compound	space group	case	theory	remark	result
MgHg2Zn3Te6	P3m1	-3.6% uniaxial strain along [0001], other dimensions held	PET-OMAD-S+D3(BJ) (machine-learned potential)	without LO-TO splitting	highest phonon wavenumber at q = 0 (without LO–TO splitting) 303 cm⁻¹
In2Al2As3Sb	R3m	+1% uniaxial strain along [1-100]	r²SCAN	-	minimum optical phonon frequency ω_min at the Γ point (imaginary modes negative) 31.65 cm⁻¹
AgTlS	Pnma	-	GGA-PBEsol	-	G_H 12.11 GPa; VRH-averaged elastic modulus E 32.14 GPa; ν (Hill average) 0.327; longitudinal sound speed in the polycrystalline material 2.383 km s⁻¹; S-wave velocity of the polycrystalline material 1.208 km s⁻¹
SrAg2InGe	Imm2	-	r²SCAN	without LO-TO splitting	highest phonon wavenumber at q = 0 (without LO–TO splitting) 199 cm⁻¹
ordered Ga0.5Al0.5N	Pmmn	-1% biaxial strain in the (100) plane	GGA-PBEsol	-	volume per atom 8.7 Å^3/atom
HfV2Rh9	P-3m1	+1.6% biaxial strain in the (0001) plane	GGA-PBEsol	-	minimum optical phonon frequency ω_min at the Γ point (imaginary modes negative) 81.39 cm⁻¹
Rb2InBiBr4Cl2	P1	-	r2SCAN+SOC	doubtful: it includes the strain energy of another functional's geometry	E_form -1.43 eV atom⁻¹
Mg5S4Te	I-4m2	+0.75% biaxial strain in the (001) plane	HSE	-	minimum optical phonon frequency ω_min at the Γ point (imaginary modes negative) 54.81 cm⁻¹